Simulation summary

Task: estimate the HSE06 result for substitutional N at the O site in a-InGaZnO with In:Ga:Zn = 10:1:1 (O site originally coordinated by Zn (2.03 Å) and three In (2.13, 2.16, 2.37 Å), EF at the CBM, referenced to ½N2 and ½O2) (remark: a learned potential made the glass; not checked against measurements, and a related check on crystals missed; a single hole may be bound too weakly; one site in one model).
Answer: defect formation energy E^f[X^q] for q = 0 4.56 eV

Task: estimate the rev-vdW-DF2//r2SCAN+rVV10 result for the reaction N-H* + Ta(NMe2)5 → N-Ta(NMe2)4* + HNMe2 (Ta(NMe2)5 = pentakis(dimethylamido)tantalum) on NH2/NH-terminated amorphous Si3N4 (4.3 NH2/nm², 4.3 NH/nm²) (surface cell area 1.16 nm²) (remark: r2SCAN+rVV10 missed its lab check on barriers; its edge-sharing tetrahedra may be unusually reactive; one patch of a glass that a learned potential made; the slab has a lower form).
Answer: ETS − EIS, with the adsorbed state as initial state (IS) 0.65 eV and transition-state energy referenced to the reactants at infinite separation -0.23 eV

Q: What does PBEsol at r2SCAN's lattice give for an interstitial H atom in zinc-blende ZnSe (defect charge +1, point group C3v)?
A: The length of the H–Se bond at the defect center in a supercell of 64 lattice sites with single-k-point sampling is 1.497 Å.

Task: estimate the HSE06 result for Rh incorporated on the Ti sublattice in tetragonal barium titanate (each chemical potential set to the energy per atom of the pure element) (remark: the perfect host is probably unstable at 0 K; a hybrid suits this metal reservoir poorly; not checked against measurements).
Answer: E_f(q = -1, EF = E_VBM) 9.00 eV, E_f(q = -2, EF = E_VBM) 11.70 eV and E_f(q = -3, EF = E_VBM) 15.01 eV

Q: What does r2SCAN+rVV10 give for a C atom (in C3H6O2; bonded to 3 H and C) of reacted EtCOOH (turned into C4H9O2 (with CH3 from the slab, on Si)) on amorphous SiO2 surface at a coverage of 4.1 Si-CH3 groups per nm² (0.69 nm⁻² coverage) (remark: one small patch, and a learned potential made the glass; other products may be lower)?
A: The C–H bond length is 1.09 Å, the bond length d(C-C) is 1.52 Å and the z coordinate relative to the highest non-hydrogen atom of the slab without adsorbate is 0.1 Å.

Task: estimate the CCSD(T)//ωB97X-D3(BJ) result for the gas-phase ion-pair formation e⁻ + GeH3(iPr) → GeH2(iPr)⁺ + H⁻ + e⁻ (remark: not checked against measurements).
Answer: thermochemical onset at 0 K 10.00 eV

Task: estimate the B2GP-PLYP-D3(BJ)//ωB97X-D3(BJ) result for gaseous NbOCl (name: chlorooxoniobium) (remark: the singlet is spin-contaminated, so the true gap is probably about twice this).
Answer: singlet–triplet electronic energy gap (ES − ET) 0.27 eV

Task: estimate the PBE0-D3(BJ) result for the gas-phase reaction [Ga(CF3)3]2 → 2 Ga(CF3)3 (remark: the dimer is a loose pair).
Answer: dissociation enthalpy at 298 K 67.3 kJ/mol and ΔS_rxn at 298 K and 1 bar 201 J/(mol K)

Task: estimate the r2SCAN-D4//ωB97X-D3(BJ) result for the gas-phase dissociation AlH2(OSiMe3) → AlH(OSiMe3) + H (remark: not checked against measurements).
Answer: ΔE_diss(0 K) 3.39 eV

Task: estimate the ωB97X-D3(BJ) result for gaseous Os(OH)2⁺ (doublet, cation of: dihydroxoosmium) (remark: a ground state's spin is unsure).
Answer: Hirshfeld partial charge on osmium 0.68 e, Hirshfeld charge per hydroxo ligand 0.16 e, integrated spin density on the Os atom (Hirshfeld partitioning) 1.04 and Hirshfeld spin population per hydroxo ligand -0.02

Q: What does PBE0-D3(BJ) give for gaseous GaBr3(SMe2)?
A: The shortest Ga-Br bond length (center to ligand) is 2.295 Å, the maximum Ga-Br distance between the central atom and its ligands is 2.310 Å, the interatomic distance between the central gallium atom and the sulfur atom of the ligand is 2.415 Å, the IAO atomic charge at the Ga centre is 0.48 e and the atoms-in-molecules (AIM) charge of the central Ga atom is 1.41 e.

Task: estimate the B2GP-PLYP-D3(BJ)//ωB97X-D3(BJ) result for the gas-phase dissociative ionization e⁻ + WCl5(NHMe) → WCl5 + NHMe⁺ (rearranged) + 2 e⁻ (remark: not checked against measurements).
Answer: thermochemical onset at 0 K 8.48 eV

Task: estimate the rev-vdW-DF2 result for Zn(C2H5)(acac)(ads) on Ir(111) (acac: acetylacetonate).
Answer: longest C-O bond length in the adsorbate 1.41 Å

Q: What does r²SCAN give for an O atom (neighbours Ga at 1.83 Å (which has 4 O), Ga at 1.87 Å (4 O), In at 2.27 Å (6 O); 2.13 Å from the defect) at an O vacancy (charge +2; the missing O was bonded to 1 In and 2 Ga; nearest metals Ga at 2.0 Å, Ga at 2.1 Å, In at 2.2 Å, Ga at 3.2 Å and In at 3.2 Å) in amorphous ternary oxide containing indium and gallium in a mole ratio of 3 to 1 (remark: not checked against measurements; a learned potential made the glass; without the cell's charged background, about 0.2 eV higher per unit of positive charge; with the core hole its sign may differ)?
A: The initial-state chemical shift of the O 1s binding energy from its mean in the defect-free film is 0.70 eV and the initial-state ΔBE(O 1s) vs. the same atom without the defect is 0.80 eV.

Q: What does LAK on r2SCAN geometries give for an O atom (bonded to 2 In, 1 Ga and 1 Zn; 3.96 Å from the defect) at interstitial H (charge -1; as a hydroxyl; nearest metals Zn at 2.4 Å, Zn at 2.5 Å, In at 2.6 Å, In at 2.8 Å and In at 3.0 Å) in amorphous In-Ga-Zn oxide (In:Ga:Zn = 2:1:1) (remark: such values missed their lab check; a learned potential made the glass; metals trap two of the electrons, and in HSE06 such forms are almost never as stable as charge +1)?
A: The ¹⁷O QCC (C_Q) is 1.49 MHz.

Q: What does HSE06 on r2SCAN geometries give for an additional lithium atom in an amorphous SiOCN matrix containing 11% hydrogen (total cell charge 0, mean over cells of the lowest-energy site) (remark: not checked against measurements; the glass is a bond-switching model; charge or spin leaves the guest in some cells)?
A: The incorporation energy relative to an isolated Li atom is -1.43 eV.

Task: estimate the HSE06 result for As incorporated on the O sublattice in corundum (alumina) (lowest-energy structure taken separately for each charge) (remark: not checked against measurements).
Answer: hydrostatic strain-induced shift in formation energy for charge state q = +1 at ΔV/V = -1.5%, with EF at the valence band maximum 471 meV, hydrostatic strain-induced shift in formation energy for charge state q = +1 at ΔV/V = +1.5%, with EF at the valence band maximum -465 meV, formation energy at -2% (001) biaxial strain relative to the unstrained crystal, charge state +1, Fermi level at the valence band maximum 1231 meV, formation energy at +2% (001) biaxial strain relative to the unstrained crystal, charge state +1, Fermi level at the valence band maximum -995 meV, E_form(ε = -1%) − E_form(ε = 0), uniaxial σ ∥ [100], q = +1, EF = EV, lowest-energy orientation 125 meV and E_form(ε = +1%) − E_form(ε = 0), uniaxial σ ∥ [100], q = +1, EF = EV, lowest-energy orientation -222 meV

Q: What does r2SCAN+rVV10 + harmonic transition-state theory give for an O vacancy near the a-HfO2/monolayer-MoS2 interface (1.1 Å into the amorphous HfO2 from interface 1, total charge +2, reaction: H in the O vacancy + H on a nearby anion → the vacancy + H2) (remark: one path at one site in one model; may include a change elsewhere in the stack; the reactants have a lower arrangement; only H's modes are counted; no tunnelling; not checked against measurements)?
A: The kf,H/kf,D at 125 °C is 3.2 and the kf,H/kf,D at 400 °C is 2.2.

Q: What does r2SCAN+rVV10 give for WF6 adsorbed on hydroxylated monoclinic HfO2(-111), with 2.3 terminal OH, 2.3 bridging OH and 2.3 H2O per nm² (coverage 0.76 per nm², intact) (remark: a bond of the surface opens)?
A: The net atoms-in-molecules (Bader) charge on the adsorbate is -0.54 e and the adsorbate-induced shift of the vacuum level is 0.59 eV.

Q: What does r2SCAN+rVV10 give for m-Hf0.5Zr0.5O2 (space group P21/c) with uncompensated oxygen vacancies at 1.56% of oxygen sites (on a (111) polar-phase template at 0% epitaxial strain, in its own energetically favored orientation, one Hf16Zr16O63 quasirandom configuration) (remark: not checked against measurements; the monoclinic phase is strongly distorted)?
A: The tr(ε^S)/3 (static, relative) is 24.9, the clamped static ε⊥, with the long axis at approx. 55° and the twofold axis at approx. 55° to the film normal and the normal within its acute angle is 21.2, the mean electronic dielectric constant is 4.88, the minimum principal value of the static relative permittivity tensor at fixed strain is 16.0, the intermediate principal static dielectric constant at constant strain is 23.1 and the largest eigenvalue of the static dielectric tensor at fixed strain is 35.4.

Task: estimate the r²SCAN result for a Zn atom (neighbours O at 1.97, 2.02, 2.03 and 2.03 Å; nearest metal Zn at 2.69 Å; 5.11 Å from the defect) at an O vacancy (charge +1; the missing O was bonded to 1 In and 3 Zn; nearest metals Zn at 1.9 Å, Zn at 2.0 Å, Zn at 2.1 Å, In at 2.2 Å and Zn at 3.1 Å) in amorphous ternary oxide containing indium and zinc in a mole ratio of 1 to 3 (remark: a learned potential made the glass; it may ionize in a larger cell; this form is never the stable one in HSE06).
Answer: integrated s spin density within the atom's PAW sphere 0.002 electrons, np↑ − np↓ within the atomic PAW sphere 0.002 electrons and net spin of d character in the atom's projector augmented-wave sphere 0.001 electrons

Q: What does B2GP-PLYP-D3(BJ)//ωB97X-D3(BJ) give for the gas-phase dissociative ionization e⁻ + Et2O → CH3CH2OCH2CH2 + H⁺ + 2 e⁻ (parent molecule: diethyl ether) (remark: this method's mean absolute error is over its lab check's limit)?
A: The thermochemical onset at 0 K is 17.82 eV.

Q: What does r2SCAN+rVV10 give for tetraisopropoxohafnium adsorbed on Cu2O(100) with 5.6 bridging OH per nm² (a model of copper's native oxide) (1.43 nm² cell) (remark: crowded by its periodic images; includes a rearrangement of the surface)?
A: The change in the cell's dipole moment on adsorption (positive if its positive end points outward) is 0.34 e Å, the zero-point energy (ZPE) contribution to the adsorption energy is 0.08 eV and the harmonic-limit adsorption entropy at 250 °C, 1 bar is -282 J/(mol K).

Task: estimate the B2GP-PLYP-D3(BJ)//ωB97X-D3(BJ) result for gaseous Hf(MeCp)Me(OMe) (name: methoxo(methyl)(methylcyclopentadienyl)hafnium) (remark: not checked against measurements; more diffuse functions might bind the anion more).
Answer: electron affinity E(optimized neutral) − E(optimized anion) 0.24 eV and VDE (anion) 0.28 eV

Task: estimate the ωB97M-V//ωB97X-D3(BJ) result for the gas-phase reaction H2O + cyclo[NHSiH2NHSiH2] → NH2SiH2NHSiH2OH (second reactant: a molecular model of a silazane ring of two Si; surface modeled: silicon nitride) (remark: not checked against measurements; a structure keeps a stray imaginary mode).
Answer: ΔH‡(298 K) relative to separated reactants on the singlet surface 51.1 kJ/mol

Q: What does detailed balance with unit sticking on r2SCAN+rVV10//rev-vdW-DF2 give for O2 adsorbed on Co/Si-terminated CoSi(100) (remark: the same calculation in rev-vdW-DF2 missed its lab check on binding energies; some starts fell apart, so it may be short-lived; the slab's lower magnetic state isn't used)?
A: The base-10 logarithm of the desorption rate constant in s⁻¹ at 200 °C is -7.2, the base-10 logarithm of the desorption rate constant in s⁻¹ at 300 °C is -3.1 and the base-10 logarithm of the desorption rate constant in s⁻¹ at 400 °C is -0.2.

Q: What does ωB97X-D3(BJ) give for gaseous Si(SiH3)Cl2 (name: dichloro(silyl)silicon)?
A: The ZPE correction is 0.785 eV, the lowest harmonic vibrational frequency is 98 cm-1 and the highest harmonic vibrational frequency is 2269 cm-1.

Task: estimate the r2SCAN+rVV10 result for a single nitrogen atom on a perfect, unsupported hexagonal SiO2 double layer (at its deepest site) (remark: a lower state that displaces an atom of the sheet isn't counted).
Answer: computed zone-center energy gap in a periodic sheet of 84 atoms 3.65 eV

Task: estimate the a collision-limit estimate on PBE0-D3(BJ) result for the gas-phase reaction LaPh3 → LaPh2 + Ph (remark: not checked against measurements).
Answer: upper bound on log10(k∞/s⁻¹) at 200 °C -15.7, upper bound on log10(k∞/s⁻¹) at 300 °C -9.7 and upper bound on log10(k∞/s⁻¹) at 400 °C -5.4

Task: estimate the rev-vdW-DF2 result for BHCl2 on Mo(321) (remark: some starts fell apart, so it may be short-lived).
Answer: d_min(Cl–Mo), adsorbate Cl to surface Mo 2.51 Å, d_min(B–Mo), adsorbate B to surface Mo 2.33 Å, d_min(H–Mo), adsorbate H to surface Mo 2.00 Å, longest Cl-B bond length in the adsorbate 1.98 Å and boron–hydrogen bond length in the adsorbate 1.27 Å

Q: What does r²SCAN give for polar orthorhombic (Pca21) HfO2 with Gd on 12.5% of the cation sites, Ge on 6.25% of the cation sites and compensating vacancies on 3.12% of the O sites (stress-free, one quasi-random Hf26Gd4Ge2O62 cell, uniform polarization reversal with oxygen crossing the cation planes, through Pbcm) (remark: not checked against measurements; includes an atom's hop to another site)?
A: The ΔEsw (switching barrier) is 189.1 meV per formula unit, the end-point energy difference of the switching path (final minus initial) at fixed dopant arrangement is 12.5 meV per formula unit and the Psp (half the switching charge along c) is 74.5 μC cm⁻².

Q: What does ωB97M-V/SMD//B3LYP-D4 give for the aqueous cleavage of the Si-C bond of Si(OH)3-CH2CH2SiH3 (a cluster model of SiC or SiCO) by HF2⁻ (3 further explicit waters, etchant at 1 mol/L, direct path with no adduct) (remark: this method missed its lab check)?
A: The electronic energy of the reactant complex relative to the isolated reactants is -58.7 kJ/mol, the electronic energy of the transition state relative to the separated reactants (Si-F forms, Si-C breaks and H transfer) is 94.4 kJ/mol and the relative electronic energy of the product complex (separated reactants set to zero) is -164.1 kJ/mol.